Calculated properties

## AgSc<sub>2</sub>AsSe<sub>2</sub> (I-4m2)
BEEF-vdW results
bulk modulus B: 45 GPa

## RbTlSe (R3m)
PET-OMAD-S (machine-learned potential) results
bulk modulus B: 16 GPa